First-principles data

## C on Si's site with added H near the interface of nitrided SiO2 on the polar faces of 4H-SiC, 0.7 Å into the 4H-SiC from interface 1, the Si face, (0001), of 4H-SiC against nitrided SiO2
HSE06 results
remark: one site in one model; the passivant doesn't stay bonded at the defect; not checked against measurements
passivation energy (negative if exothermic) relative to molecular H2, for EF at the 4H-SiC mid-gap: -0.64 eV

## missing O atom with 2 H atoms added, near the boundary of amorphous ZrO2 on amorphous SiO2, 1.2 Å into the amorphous ZrO2 from interface 1
HISS results
remark: one site in one model; the defect moves or rebonds away from this site; a lower structure may be missing; the passivant doesn't stay bonded at the defect; a nearby site is lower; a lower state of another sort isn't counted; not checked against measurements
passivation reaction energy referenced to H2 molecules, with the Fermi level at mid-gap of amorphous ZrO2 (negative = exothermic): -0.72 eV

## indium dangling bond with two P neighbours and one O neighbour plus an added H atom, near an Al2O3/InP(001) (In-terminated) interface, 0.3 Å into the InP from interface 2, the lower cation-terminated (001) face of InP against Al2O3
HISS results
remark: one site in one model; the defect moves or rebonds away from this site; a lower structure may be missing; not checked against measurements
passivation energy referenced to molecular H2 (negative = exothermic, EF at mid-gap of InP): 0.55 eV

## Si-site C complexed with H in the vicinity of the Si(001)–Si4O5N2 interface, 3.5 Å into the Si from interface 1
HSE06 results
remark: one site in one model; not checked against measurements
passivation energy relative to H2 molecules (negative if exothermic) with the Fermi level at Si midgap: 0.05 eV

## V_O–2H complex near the o-Hf0.5Zr0.5O2(100)/a-Al2O3 interface, 0.7 Å into the amorphous Al2O3 from interface 1
HISS results
remark: one site in one model; a lower structure may be missing; not checked against measurements
defect passivation reaction energy, H2 molecule chemical-potential reference, exothermic negative, EF at midgap of orthorhombic Hf0.5Zr0.5O2: -0.10 eV

## a Si vacancy with added 2 H near the interface of Si2N2O on Si(001), 3.5 Å into the Si from interface 1
HISS results
remark: one site in one model; a broken-symmetry spin state; an unsure charge correction; not checked against measurements
passivation energy relative to H2 molecules (negative if exothermic) with the Fermi level at Si midgap: -3.13 eV

## an N dangling bond (backed by two Ga and one Al) with added H near the interface of Si3N4 on the polar faces of Al0.25Ga0.75N, 1.1 Å into the Al0.25Ga0.75N from interface 2, the N face, (000-1), of Al0.25Ga0.75N against Si3N4
HSE06 results
remark: one site in one model; a lower structure may be missing; not checked against measurements
passivation energy referenced to molecular H2 (negative = exothermic, EF at mid-gap of Al0.25Ga0.75N): -2.33 eV

## a Ga vacancy with added 3 H near the interface of pseudomorphic Al0.25Ga0.75N on GaN(0001), 4.2 Å into the Al0.25Ga0.75N from interface 1, the Ga face, (0001), of GaN against Al0.25Ga0.75N
HISS results
remark: one site in one model; not checked against measurements
passivation energy referenced to molecular H2 (negative = exothermic, EF at mid-gap of GaN): -7.36 eV

## tungsten on the gallium site with added hydrogen near the interface of a-Al2O3 on a-InGaZnO4, 2.6 Å into the amorphous InGaZnO4 from interface 2
r²SCAN results
remark: one site in one model; includes a wider rearrangement of the stack; an unsure charge correction; its depth differs with its charge; not checked against measurements
passivation reaction energy referenced to H2 molecules, with the Fermi level at mid-gap of amorphous InGaZnO4 (negative = exothermic): -1.74 eV

## S on Si's site with added H near the interface of SiO2 on Si0.75Ge0.25(001) strained to Si, 3.9 Å into the Si0.75Ge0.25 from interface 1
r²SCAN results
remark: one site in one model; not checked against measurements
passivation energy referenced to molecular H2 (negative = exothermic, EF at mid-gap of Si0.75Ge0.25): -0.40 eV

## Si on Ga's site with added H near the interface of Si3N4 on the polar faces of GaN, 3.3 Å into the GaN from interface 1, the Ga face, (0001), of GaN against Si3N4
r²SCAN results
remark: one site in one model; the passivant doesn't stay bonded at the defect; not checked against measurements
passivation energy referenced to molecular H2 (negative = exothermic, EF at mid-gap of GaN): 0.71 eV

## Si-site P complexed with H in the vicinity of the Si(001)–HfSiO4 interface, 3.2 Å into the Si from interface 1, the upper (001) face of Si against HfSiO4
HSE06 results
remark: one site in one model; its depth differs with its charge; not checked against measurements
passivation energy relative to H2 molecules (negative if exothermic) with the Fermi level at Si midgap: 0.35 eV

## near-interface N vacancy complexed with 2 H atoms at Al2O3/GaN(0001), 6.2 Å into the GaN from interface 2, the N face, (000-1), of GaN against Al2O3
HISS results
remark: one site in one model; not checked against measurements
passivation energy referenced to molecular H2 (negative = exothermic, EF at mid-gap of GaN): 0.14 eV

## W on Ga's site with added H near the interface of amorphous Al2O3 on β-Ga2O3(-201), 7.0 Å into the β-Ga2O3 from interface 1
HSE06 results
remark: one site in one model; the passivant doesn't stay bonded at the defect; not checked against measurements
passivation reaction energy (negative if exothermic) exchanging atoms with H2 molecules (Fermi level at mid-gap of β-Ga2O3): -0.14 eV

## O vacancy with added H near the amorphous HfO2/amorphous Al2O3 interface, 5.0 Å into the amorphous Al2O3 from interface 1
HSE06 results
remark: one site in one model; the defect moves or rebonds away from this site; an unsure charge correction; a lower structure may be missing; the passivant doesn't stay bonded at the defect; includes a wider rearrangement of the stack; its depth differs with its charge; not checked against measurements
passivation reaction energy referenced to H2 molecules, with the Fermi level at mid-gap of amorphous HfO2 (negative = exothermic): -0.24 eV

## N DB (two Si backbonds) + H near the Si3N4/Si(001) interface, 3.3 Å into the amorphous Si3N4 from interface 2
r²SCAN results
remark: one site in one model; a lower structure may be missing; not checked against measurements
passivation energy relative to H2 molecules (negative if exothermic) with the Fermi level at Si midgap: -1.50 eV